Computed values

Formula; Symmetry; System; Theory; Remark; Result; lab value
C₂H₇NaO₄S₂; Pna2₁, no. 33; -; HSE06; -; computed layer band gap 5.56 eV; -
Sr₄Hf₃SnO₁₂; P1̄, no. 2; tin monovacancy (V_Sn), Δμ at the growth limit of lowest defect ΔH_f; r2SCAN with HSE06 band edges; -; formation energy with Fermi level at valence band top (charge -4) 13.58 eV; -
HgZn₂Se₃; Cc, no. 9; hydrogen in an interstitial position (Hᵢ), Δμ at the growth limit of lowest defect ΔH_f; r2SCAN+rVV10 with HSE06 band edges; -; formation energy with Fermi level in mid gap 1.34 eV; -
α-BaCu₂Se₂; -; magnesium dopant on a copper site (Mg_Cu), Wyckoff position 4c at (0.06, 0.25, 0.89), growth conditions giving the defect its lowest formation energy; r2SCAN with HSE06 band edges; further charges may be stable; "formation energy with Fermi level at valence band top (charge +1) 0.62 eV; formation energy with Fermi level at valence band top (charge 0) 2.29 eV"; -
PrPt4B; P6/mmm; (10-11) surface, ending in half a plane of Pr over B; r²SCAN; -; outer atoms move out from slab middle (Pr) -0.40 Å; -
KH; Fm-3m; interstitial H; r2SCAN with HSE06 band edges; further charges may be stable; "transition level above valence band (+1/-1) 3.03 eV; transition level below conduction band (+1/-1) 1.46 eV"; -
rutile GeO2; P42/mnm; F on O's site next to a vacancy of Ge; HSE06; F_O–v_Ge can rearrange into a lower defect; "net spin moment (charge -2) 1 μB; net spin moment (charge -3) 0 μB"; -
chalcopyrite silver gallium selenide(102) surface; I4̄2d, no. 122; top layer Se, then Ag₂Ga₂Se₂; r2SCAN+rVV10; -; surface energy 0.52 J/m²; -
Ba₇Ir₆O₁₉(001) surface; C2/m, no. 12; top layer Ba, then O, from the bulk band edges; HSE06; -; electron affinity 2.35 eV; -
Na₂TiCl₄(010) surface; Pbam, no. 55; top layer Cl, then Ti, from the bulk band edges; r2SCAN+U; -; ionization energy 4.61 eV; -
Zr₉Mo₄B(101̄1) surface; P6₃/mmc, no. 194; top layer half a layer of Mo, then Zr; r²SCAN; -; surface energy 2.15 J/m²; -
ZnAlON; Pmc2₁, no. 26; lithium dopant on a zinc site (Li_Zn), host decomposition products as atomic reservoirs; r2SCAN with HSE06 band edges; further charges may be stable; formation energy with Fermi level in mid gap 1.74 eV; -
antimony trisulfide; C2/m, no. 12; antimony monovacancy (V_Sb), 4i position, fractional coordinates 0.25, 0, 0.68; HSE06; further charges may be stable; "transition level above valence band (+1/-3) 0.80 eV; transition level below conduction band (+1/-3) 0.97 eV"; -
Ba₆Ru₃O₁₄(011̄1) surface; P3, no. 143; top layer Ba, then O; r²SCAN; -; work function 1.94 eV; -
RuP₃; P1̄, no. 2; carbon dopant on a phosphorus site (C_P), most favourable growth environment for this defect, position 2i, (x, y, z) = (0.16, 0.78, 0.34); r2SCAN with HSE06 band edges; -; formation energy with Fermi level in mid gap 1.86 eV; -
In₂BP₃O₁₂; P6₃/m, no. 176; -; r²SCAN; -; "energy above hull 11 meV/atom; cohesive energy 5.39 eV/atom; density 3.84 g/cm³"; In2BP3O12 (hexagonal): density = 3.901 g/cm³ (calculated from X-ray cell)
ZrCu₂Zn(111) surface; Fm3̄m, no. 225; top layer half a layer of Zn, then Cu; r²SCAN; -; outer atoms move out from slab middle (Zn) -0.31 Å; -
strontium azide(001) surface; Fddd, no. 70; top layer half a layer of N, then Sr, from the bulk band edges; HSE06; -; ionization energy 8.17 eV; -
ordered Hg₀.₂₅Cd₀.₇₅Te; P4̄m2, no. 115; cadmium on the mercury site (Cd_Hg), Δμ at the growth limit of lowest defect ΔH_f; r2SCAN+rVV10 with HSE06 band edges; -; formation energy with Fermi level in mid gap -0.02 eV; -
BaAgP; P63/mmc; (10-12) surface, ending in AgP over 2 Ba; r2SCAN+rVV10; -; surface energy 0.81 J/m²; -
Tb₂Ni₂In(001) surface; Cmmm, no. 65; top layer 2 Tb, then Ni₂In; r²SCAN; -; work function 3.13 eV; -
Ba2(C2O4)2·7H2O; C2/c; -; r2SCAN+rVV10; -; "exfoliation energy without relaxing the layer 178.4 meV/Å²; layer spacing in the crystal 6.84 Å; shortest contact between layers 1.71 Å"; -
GaSb0.111As0.889; F-43m; random alloy; r2SCAN+rVV10; -; volume 23.1 Å³ per atom; -
Ti₂PbC(101̄0) surface; P6₃/mmc, no. 194; top layer Pb (out of Ti₂Pb), then 2 Ti (out of Ti₂Pb) and 2 C; r²SCAN; -; tensile surface stress averaged over directions 2.7 N/m; -
BiTa₇O₁₉; P6̄c2, no. 188; hydrogen in an interstitial position (Hᵢ); HSE06; -; "transition level above valence band (+1/-1) 3.74 eV; transition level below conduction band (+1/-1) 0.67 eV"; -
zinc-blende cadmium selenide; -; samarium dopant on a cadmium site (Sm_Cd); r2SCAN+rVV10 with HSE06 band edges; 4f levels left out; "transition level above valence band (+1/0) 1.51 eV; transition level below conduction band (+1/0) 0.01 eV"; -
LiSbF4; P213; (100) surface, ending in F over F, Sb and Li, from the bulk band edges; HSE06; -; ionization energy 8.12 eV; -
Cs₂K₄Fe₂O₅(111̄) surface; C2/m, no. 12; top layer Cs, then K; r2SCAN+U; -; outer atoms move out from slab middle (Cs) -0.07 Å; -
palladium diphosphide(110) surface; C2/c, no. 15; top layer half a layer of P, then P and Pd, from the bulk band edges; HSE06; -; ionization energy 5.99 eV; -
zinc-blende GaAs; F-43m; K on Ga's site; r2SCAN with HSE06 band edges; further charges may be stable; emission width at 300 K (hole capture at charge -2) 0.31 eV; -
BeSnAsP; I2₁2₁2₁, no. 24; phosphorus on the arsenic site (P_As), Δμ at the growth limit of lowest defect ΔH_f; r2SCAN with HSE06 band edges; -; formation energy with Fermi level at valence band top (charge 0) -0.03 eV; -
ordered InAs₀.₅P₀.₅; I4̄2d, no. 122; neutral indium monovacancy (V_In), under indium-rich conditions; r2SCAN+rVV10; ends as As on In's site beside a vacancy of As; formation energy 3.71 eV; -